Computed values

According to r2SCAN+rVV10, lanthanum- and hydrogen-doped Hf0.5Zr0.5O2 in the nonpolar Pbcn o-phase (6.25% of cation sites and 3.12% of anion sites, respectively) (no applied stress, one SQS realization with cell contents Hf15Zr15La2O62H2) has an effective coordination number of oxygen of 2.8, a mean bond length around O of 2.093 Å, an effective coordination number of hydrogen of 2.8 and a mean bond length around H of 2.125 Å.
According to r2SCAN+rVV10, ZrO2 + 6.25 at.% La + 6.25 at.% Nb (cation basis), orthorhombic Pbca, antipolar (on a (001) polar-phase template at -2% epitaxial strain, in its own energetically favored orientation, one Zr28La2Nb2O64 quasirandom configuration) has an effective coordination number of oxygen of 3.3 and a mean bond length around O of 2.146 Å.
According to r2SCAN+rVV10, the polar Pca2₁ phase of Hf0.25Zr0.75O2 with 6.25 cat.% Sr and compensating vacancies on 3.12% of O sites (no applied stress, one SQS realization with cell contents Zr23Hf7Sr2O62) has an effective coordination number of oxygen of 3.3 and a mean bond length around O of 2.138 Å.
According to r2SCAN+rVV10, polar orthorhombic (Pca21) HfO2 with La on 6.25% of the cation sites and Ta on 6.25% of the cation sites (on a (001) polar-phase template at 0% epitaxial strain, in its own energetically favored orientation, one Hf28La2Ta2O64 quasirandom configuration) has an effective coordination number of oxygen of 3.3 and a mean bond length around O of 2.131 Å.